Formula  Space group  Functional  Electron effective mass m* [m_0]
Li3PrPm2Se6  C2/m  DFT (r2SCAN)  0.44